Simulation summary

formula	case	method	remark	result
cyclo[C(CH2CH3)(SiH2)CHCHCHCH]* decomposition to adsorbed ethylcyclopentadienyl and SiH2* over Si-terminated CoSi2(111)	-	rev-vdW-DF2	this method missed its lab check	transition-state energy relative to the adsorbed reactant 0.45 eV
HBr adsorbate on bixbyite Y2O3(111) bearing 3.1 bridging F per nm² from fluorination	molecularly adsorbed at 0.52 per nm²	r2SCAN+rVV10	at best metastable, as a reacted form is lower in r2SCAN+rVV10	minimum Br-Y distance between adsorbate Br and surface Y 3.35 Å; largest Br-H bond length change upon adsorption 0.009 Å